Simulation summary

rhombohedral LaBiFe2O6 (R3, rhombohedral); GGA-PBEsol; net magnetic moment: 0.60 μB/atom
Sb2SeTe2, two-dimensional (2D) nanosheet; LAK (remark: doubtful); ionization energy: 4.84 eV